{"formula": "bismuth copper selenide (Bi₄Cu₄Se₉)", "sg": "Pnma", "xc": "DFT (r2SCAN)", "n(Bi 6s) per atom summed over filled states": 2.0, "Bi 6s-band center vs. VBM (occupied states) [eV]": -10.97, "n(Bi 6p) per atom summed over filled states": 2.4, "n(Cu 3d) per atom summed over filled states": 9.8, "Cu 3d-band center vs. VBM (occupied states) [eV]": -2.11, "n(Se 4p) per atom summed over filled states": 4.6}
{"formula": "K₃Np(PO₄)₂", "sg": "P2₁/m", "xc": "DFT (r2SCAN)", "VB1–VB2 splitting in the spin channel of the VBM [eV]": 0.00}
{"formula": "yttrium copper silicide (Y₃Cu₄Si₄)", "sg": "Immm", "xc": "DFT (r2SCAN)", "ħω_p [eV]": 3.14, "root mean square (RMS) electron velocity on the Fermi surface [×10⁵ m/s]": 5.72, "ρλ [×10⁻¹⁶ Ω m²]": 30.4, "minimum unscreened plasma frequency [eV]": 2.43, "ωp,max [eV]": 3.89, "ρ × λ (best axis) [×10⁻¹⁶ Ω m²]": 21.8}
{"formula": "SrCu₂(BO₃)₂", "sg": "I4̄2m", "xc": "DFT (r2SCAN)", "Vzz(Sr) [×10²¹ V/m²]": -0.37, "EFG asymmetry parameter η at the Sr site": 0.48, "magnitude of CQ(Sr) [MHz]": 2.70, "highest-frequency Sr NQR line [MHz]": 0.441, "Vzz(Cu) [×10²¹ V/m²]": -5.96, "EFG asymmetry parameter η at the Cu site": 0.27}
{"formula": "intermetallic Mn₃PdAl₄", "sg": "Pmmm", "xc": "DFT (r2SCAN)", "largest spin magnetic moment in an atom-centered sphere [μB]": 3.15}
{"formula": "CdS", "sg": "R3m", "xc": "r2SCAN+rVV10", "mean Bader effective charge QB of Cd [e]": 0.94, "mean Bader effective charge QB of S [e]": -0.94}
{"formula": "C14 Mo₂Co₃Si", "xc": "DFT (r2SCAN)", "K [GPa]": 193}
{"formula": "barium calcium magnesium telluride (BaCaMgTe₃)", "sg": "Cmcm", "xc": "r2SCAN+rVV10 shifted to the HSE06 gap", "RI (long-wavelength limit)": 2.44, "ion-clamped dielectric constant": 5.97, "refractive index n (λ = 589 nm)": 2.63, "optical birefringence (λ → ∞)": 0.008, "birefringence at a wavelength of 589 nm": 0.018, "threshold energy for direct absorption of 1 per micrometer [eV]": 2.88}
{"formula": "intermetallic ThCu₅In", "sg": "Pnma", "xc": "DFT (r2SCAN)", "mean Bader atomic volume of thorium [Å^3]": 21.6, "mean Bader atomic volume of copper [Å^3]": 13.9, "mean Bader atomic volume of indium [Å^3]": 19.5}
{"formula": "MgRh3Ga2", "sg": "P-3m1", "xc": "DFT (r2SCAN)", "cell volume per atom [Å³ per atom]": 13.7}
{"formula": "rubidium cerium actinium telluride (Rb₂CeAcTe₄)", "sg": "P2/m", "xc": "hybrid DFT (HSE06)", "computed direct band gap [eV]": 2.40}
{"formula": "cesium indium aluminum chloride (CsInAl₂Cl₈)", "sg": "R3̄", "xc": "r2SCAN+rVV10", "me* [m₀]": 0.74}
{"formula": "intermetallic CaLaCu", "sg": "I4mm", "xc": "r2SCAN+rVV10", "ħω_p [eV]": 3.35, "root mean square (RMS) electron velocity on the Fermi surface [×10⁵ m/s]": 3.57, "ρλ [×10⁻¹⁶ Ω m²]": 16.6, "minimum unscreened plasma frequency [eV]": 2.97, "ωp,max [eV]": 3.53, "ρ × λ (best axis) [×10⁻¹⁶ Ω m²]": 15.1}
{"formula": "Li₂C₆H₄O₈S₂·2H₂O", "sg": "P1̄", "xc": "r2SCAN+rVV10", "n(S 3p) per atom summed over filled states": 1.3, "S 3p-band center vs. VBM (occupied states) [eV]": -7.20}
{"formula": "intermetallic YMg₂Pt₄Al", "sg": "R3̄m", "xc": "DFT (r2SCAN)", "Im ε_inter at ħω = 3 eV": 7.1, "Im ε_inter at ħω = 5 eV": 6.0}
{"formula": "tantalum molybdenum selenide (TaMoSe₄)", "sg": "P6̄m2", "xc": "r2SCAN+rVV10", "magnitude of CQ(Mo) [MHz]": 4.30, "highest-frequency Mo NQR line [MHz]": 1.29}